1. Sn2In3Rh6B2 (space group P-62m): r2SCAN meta-GGA (remark: metallic, and in good metals electrons carry most of the heat) bulk modulus divided by modulus of rigidity 2.22, speed of sound (longitudinal) 5.15 km/s, shear wave velocity 2.73 km/s, Debye sound velocity v_D 3.05 km/s, Debye temperature 360 K, minimal lattice thermal conductivity (k_min) 0.93 W/mK
2. Rb2AgNbS4 (space group Fddd): r2SCAN+rVV10 bulk modulus divided by modulus of rigidity 2.08, speed of sound (longitudinal) 3.06 km/s, shear wave velocity 1.66 km/s, Debye sound velocity v_D 1.85 km/s, Debye temperature 179 K, minimal lattice thermal conductivity (k_min) 0.38 W/mK
3. AuBa5As (space group P21/m): r2SCAN+rVV10 (remark: metallic, and in good metals electrons carry most of the heat) bulk modulus divided by modulus of rigidity 1.96, speed of sound (longitudinal) 1.97 km/s, shear wave velocity 1.09 km/s, Debye sound velocity v_D 1.21 km/s, Debye temperature 98 K, minimal lattice thermal conductivity (k_min) 0.17 W/mK
4. La2Zn2SbAsO2 (space group P4mm): r2SCAN meta-GGA bulk modulus divided by modulus of rigidity 1.94, speed of sound (longitudinal) 4.26 km/s, shear wave velocity 2.36 km/s, Debye sound velocity v_D 2.63 km/s, Debye temperature 287 K, minimal lattice thermal conductivity (k_min) 0.67 W/mK
5. Cd2KCs3F9 (space group P-3m1): r2SCAN meta-GGA (remark: metallic, and in good metals electrons carry most of the heat) bulk modulus divided by modulus of rigidity 2.31, speed of sound (longitudinal) 3.79 km/s, shear wave velocity 1.99 km/s, Debye sound velocity v_D 2.22 km/s, Debye temperature 247 K, minimal lattice thermal conductivity (k_min) 0.60 W/mK
6. PbAlO4B (space group Pnma): r2SCAN meta-GGA bulk modulus divided by modulus of rigidity 1.63, speed of sound (longitudinal) 5.00 km/s, shear wave velocity 2.91 km/s, Debye sound velocity v_D 3.23 km/s, Debye temperature 424 K, minimal lattice thermal conductivity (k_min) 1.2 W/mK
7. Y5Zr (space group Amm2): r2SCAN meta-GGA (remark: metallic, and in good metals electrons carry most of the heat) bulk modulus divided by modulus of rigidity 1.70, speed of sound (longitudinal) 4.19 km/s, shear wave velocity 2.40 km/s, Debye sound velocity v_D 2.67 km/s, Debye temperature 252 K, minimal lattice thermal conductivity (k_min) 0.50 W/mK
8. Ni2Rh (space group Immm): r2SCAN meta-GGA (remark: metallic, and in good metals electrons carry most of the heat) bulk modulus divided by modulus of rigidity 2.09, speed of sound (longitudinal) 6.03 km/s, shear wave velocity 3.26 km/s, Debye sound velocity v_D 3.64 km/s, Debye temperature 475 K, minimal lattice thermal conductivity (k_min) 1.3 W/mK
9. Sc3NbSn2C2 (space group P3m1): r2SCAN meta-GGA (remark: metallic, and in good metals electrons carry most of the heat) bulk modulus divided by modulus of rigidity 1.56, speed of sound (longitudinal) 6.05 km/s, shear wave velocity 3.56 km/s, Debye sound velocity v_D 3.95 km/s, Debye temperature 453 K, minimal lattice thermal conductivity (k_min) 1.1 W/mK
10. CaYCo4P4 (space group P4/mmm): r2SCAN meta-GGA (remark: metallic, and in good metals electrons carry most of the heat) bulk modulus divided by modulus of rigidity 1.28, speed of sound (longitudinal) 6.74 km/s, shear wave velocity 4.17 km/s, Debye sound velocity v_D 4.60 km/s, Debye temperature 570 K, minimal lattice thermal conductivity (k_min) 1.5 W/mK
11. GaCoBi2O6 (space group Cm): r2SCAN+U bulk modulus divided by modulus of rigidity 2.31, speed of sound (longitudinal) 4.15 km/s, shear wave velocity 2.17 km/s, Debye sound velocity v_D 2.43 km/s, Debye temperature 307 K, minimal lattice thermal conductivity (k_min) 0.85 W/mK
12. Zn4Au3AgLa2 (space group P-4m2): r2SCAN meta-GGA (remark: metallic, and in good metals electrons carry most of the heat) bulk modulus divided by modulus of rigidity 7.08, speed of sound (longitudinal) 3.28 km/s, shear wave velocity 1.13 km/s, Debye sound velocity v_D 1.29 km/s, Debye temperature 139 K, minimal lattice thermal conductivity (k_min) 0.41 W/mK
13. Zn3Ba2F10 (space group C2/m): r2SCAN meta-GGA bulk modulus divided by modulus of rigidity 2.53, speed of sound (longitudinal) 4.66 km/s, shear wave velocity 2.37 km/s, Debye sound velocity v_D 2.66 km/s, Debye temperature 332 K, minimal lattice thermal conductivity (k_min) 0.92 W/mK
14. Y2CoS2O14Te2 (space group P-1): r2SCAN+U bulk modulus divided by modulus of rigidity 1.64, speed of sound (longitudinal) 4.40 km/s, shear wave velocity 2.55 km/s, Debye sound velocity v_D 2.83 km/s, Debye temperature 353 K, minimal lattice thermal conductivity (k_min) 0.93 W/mK
15. Na2AuP (space group Cmcm): r2SCAN meta-GGA bulk modulus divided by modulus of rigidity 2.11, speed of sound (longitudinal) 3.31 km/s, shear wave velocity 1.78 km/s, Debye sound velocity v_D 1.99 km/s, Debye temperature 214 K, minimal lattice thermal conductivity (k_min) 0.50 W/mK
16. CuRh4Ca2As3 (space group P-4m2): r2SCAN meta-GGA (remark: metallic, and in good metals electrons carry most of the heat) bulk modulus divided by modulus of rigidity 3.68, speed of sound (longitudinal) 4.93 km/s, shear wave velocity 2.20 km/s, Debye sound velocity v_D 2.49 km/s, Debye temperature 286 K, minimal lattice thermal conductivity (k_min) 0.77 W/mK